{"formula": "amorphous InGaZnO4", "case": "O atom (bonded to 1 In, 1 Ga and 2 Zn; 3.28 Å from the defect) at an O vacancy holding two H (charge +2; as one H on metal and a hydroxyl; the missing O was bonded to 2 In and 1 Ga; nearest metals Ga at 1.8 Å, In at 2.1 Å, In at 3.0 Å, Ga at 3.7 Å and Ga at 3.7 Å)", "xc": "DFT (r2SCAN)", "remark": "such values missed their lab check; a learned potential made the glass", "quadrupole coupling C_Q of ¹⁷O [MHz]": 3.55, "field-gradient asymmetry η": 0.30}